First-principles data

[HSE06] a Si vacancy near the interface of HfO2/SiO2 on Si(110), 0.8 Å into the Si from interface 1, the upper (110) face of Si against SiO2, at a site bonded to 1 O + 3 Si (remark: one site in one model; the carrier is trapped on other atoms nearby; this method missed its lab check): a_iso (29Si, atom with the most spin, q = -1) = -377.8 MHz
[HSE06] oxygen-vacancy–hydrogen complex near the interface of an amorphous HfO2 film on amorphous SiO2, 0.8 Å into the amorphous SiO2 from interface 1 (remark: one site in one model; this method missed its lab check): a_iso (29Si, atom with the most spin, q = 0) = -1370.4 MHz
[HSE06] oxygen-vacancy–hydrogen complex near the interface of an amorphous La2O3 film on amorphous SiO2, 0.5 Å into the amorphous La2O3 from interface 1 (remark: one site in one model; the passivant doesn't stay bonded at the defect; this method missed its lab check): a_iso (29Si, atom with the most spin, q = +2) = -1183.4 MHz